Computed values

compound, symmetry, system, functional, remark, result
In2GaPSb2 (11-20), P3m1, t_film = 8.7 Å, hybrid DFT (HSE06), -, theoretical lowest direct band-gap energy E_dir 1.507 eV
ZrTi2Mn, P4/mmm, "(110) surface, 6.4 Å film", DFT (LDA), doubtful: it includes the strain energy of another functional's geometry, E_surf 2.18 J/m^2
Hf3Ni2Zn9, Immm, "(001) surface, 10.9 Å film", DFT (r2SCAN), -, vacuum work function 3.72 eV
Mg2SeI2, R-3m, "sheet, 1 layer", rMS-RPBEl, -, CBM effective mass 0.31 m_e